Calculated properties

| Crystal | System | Method | Remark | Clamped static relative permittivity perpendicular to the c axis | Static relative permittivity ε_r along c at constant strain |
|---|---|---|---|---|---|
| wurtzite AlN doped with Si (18.8% of cation sites), charge-compensated by cation vacancies (6.25% of cation sites) | stress-free, one quasi-random Al36Si9N48 cell | DFT (LDA) | - | 8.29 | 10.26 |
| Ca-Sn co-doped wurtzite GaN with 8.33% Ca and 8.33% Sn on the cation sites | stress-free, one quasi-random Ga40Ca4Sn4N48 cell | DFT (r2SCAN) | not checked against measurements | 10.37 | 11.94 |
| wurtzite AlN with Be on 16.7% of the cation sites and Si on 16.7% of the cation sites | stress-free, one quasi-random Al32Be8Si8N48 cell | DFT (LDA) | - | 8.91 | 10.24 |
| wurtzite AlN with Gd on 16.7% of the cation sites | (0001) film at +2% biaxial strain, one quasi-random Al40Gd8N48 cell | DFT (r2SCAN) | not checked against measurements | 9.78 | 11.99 |
| wurtzite AlN:B with 16.7% cation substitution and B columns running along the c axis | stress-free, Al40B8N48 cell | DFT (LDA) | - | 8.57 | 10.00 |
| wurtzite GaN with Y on 16.7% of the cation sites | (0001) film at -1% biaxial strain, one quasi-random Ga40Y8N48 cell | r2SCAN+rVV10 | not checked against measurements | 10.45 | 12.20 |
| wurtzite Al₀.₆₇Sc₀.₃₃N doped with 16.7% Gd on the cation sites | stress-free, one quasi-random Al24Sc16Gd8N48 cell | hybrid DFT (HSE06) | - | 10.58 | 15.20 |
| wurtzite AlN doped with 20.8% B on the cation sites | stress-free, one quasi-random Al38B10N48 cell | hybrid DFT (HSE06) | - | 8.57 | 10.17 |
| wurtzite GaN with Sc on 16.7% of the cation sites | (0001) film at +1% biaxial strain, one quasi-random Ga40Sc8N48 cell | DFT-PBEsol | not checked against measurements | 10.97 | 12.78 |
| wurtzite ZnO doped with Si (2.08% of cation sites), charge-compensated by cation vacancies (2.08% of cation sites) | stress-free, one quasi-random Zn46SiO48 cell | hybrid DFT (HSE06) | not checked against measurements | 8.39 | 9.43 |
| wurtzite GaN with Sc on 33.3% of the cation sites, with the dopants filling adjacent basal planes in turn | stress-free, Ga32Sc16N48 cell | DFT-PBEsol | not checked against measurements | 11.54 | 12.62 |
| Ca-Ti co-doped wurtzite GaN with 4.17% Ca and 4.17% Ti on the cation sites | stress-free, one quasi-random Ga44Ca2Ti2N48 cell | DFT (r2SCAN) | not checked against measurements | 10.11 | 11.34 |
| wurtzite AlN with Lu on 8.33% of the cation sites | stress-free, one quasi-random Al44Lu4N48 cell | hybrid DFT (HSE06) | - | 8.14 | 9.94 |
| wurtzite GaN with Sr on 4.17% of the cation sites and Ti on 4.17% of the cation sites | stress-free, one quasi-random Ga44Sr2Ti2N48 cell | DFT (r2SCAN) | not checked against measurements | 10.30 | 11.59 |
| Sr-Ti co-doped wurtzite GaN with 12.5% Sr and 12.5% Ti on the cation sites | stress-free, one quasi-random Ga36Sr6Ti6N48 cell | hybrid DFT (HSE06) | not checked against measurements | 11.51 | 13.13 |
| Zn-Sn co-doped wurtzite AlN with 8.33% Zn and 8.33% Sn on the cation sites | stress-free, one quasi-random Al40Zn4Sn4N48 cell | DFT (LDA) | - | 8.78 | 10.67 |
| Mg-Ti co-doped wurtzite AlN with 25% Mg and 25% Ti on the cation sites | stress-free, one quasi-random Al24Mg12Ti12N48 cell | hybrid DFT (HSE06) | - | 9.69 | 12.20 |
| wurtzite Ga₀.₇₅Sc₀.₂₅N doped with 8.33% Gd on the cation sites | stress-free, one quasi-random Ga32Sc12Gd4N48 cell | DFT (LDA) | not checked against measurements | 11.33 | 14.50 |
| wurtzite AlN with Cr on 25% of the cation sites | stress-free, one quasi-random Al36Cr12N48 cell | hybrid DFT (HSE06) | - | 11.22 | 12.66 |
| wurtzite AlN doped with 4.17% In on the cation sites | stress-free, one quasi-random Al46In2N48 cell | DFT (r2SCAN) | - | 7.93 | 9.33 |
| wurtzite ZnO doped with 66.7% Mg on the cation sites | (0001) film at -1% biaxial strain, one quasi-random Mg32Zn16O48 cell | r2SCAN+rVV10 | not checked against measurements | 6.10 | 7.06 |
| Mg-Si co-doped wurtzite AlN with 16.7% Mg and 16.7% Si on the cation sites | stress-free, one quasi-random Al32Mg8Si8N48 cell | DFT (r2SCAN) | - | 8.11 | 9.41 |
| Ca-Ge co-doped wurtzite GaN with 25% Ca and 25% Ge on the cation sites | stress-free, one quasi-random Ga24Ca12Ge12N48 cell | hybrid DFT (HSE06) | not checked against measurements | 11.43 | 11.65 |
| wurtzite ZnO doped with 8.33% Ca on the cation sites | (0001) film at -1% biaxial strain, one quasi-random Zn44Ca4O48 cell | DFT (LDA) | not checked against measurements | 8.87 | 9.74 |
| wurtzite Al0.67Sc0.33N with C on 4.17% of the anion sites and O on 4.17% of the anion sites | stress-free, one quasi-random Al32Sc16C2N44O2 cell | r2SCAN+rVV10 | - | 9.58 | 14.10 |
| Mg-Zr co-doped wurtzite GaN with 8.33% Mg and 8.33% Zr on the cation sites | (0001) film at +2% biaxial strain, one quasi-random Ga40Mg4Zr4N48 cell | DFT (LDA) | not checked against measurements | 10.99 | 13.38 |
| Li-Nb co-doped wurtzite GaN with 8.33% Li and 8.33% Nb on the cation sites | stress-free, one quasi-random Ga40Li4Nb4N48 cell | DFT-PBEsol | not checked against measurements | 11.92 | 17.12 |
| wurtzite Al0.67Sc0.33N with Hf on 6.25% of the cation sites and compensating vacancies on 2.08% of the cation sites | stress-free, one quasi-random Al28Sc16Hf3N48 cell | DFT-PBEsol | - | 10.35 | 15.53 |
| wurtzite AlN with Sc on 41.7% of the cation sites | (0001) film at -2% biaxial strain, one quasi-random Al28Sc20N48 cell | DFT (r2SCAN) | not checked against measurements | 9.64 | 12.26 |
| wurtzite GaN doped with 8.33% Sb on the cation sites | stress-free, one quasi-random Ga44Sb4N48 cell | DFT (LDA) | not checked against measurements | 13.03 | 14.52 |
| wurtzite Ga₀.₇₅Sc₀.₂₅N doped with 25% Al on the cation sites | stress-free, one quasi-random Ga24Sc12Al12N48 cell | DFT-PBEsol | not checked against measurements | 10.50 | 13.11 |
| Zn-Ta co-doped wurtzite AlN with 33.3% Zn and 16.7% Ta on the cation sites | stress-free, one quasi-random Al24Zn16Ta8N48 cell | r2SCAN+rVV10 | functionals disagree widely | 10.52 | 25.56 |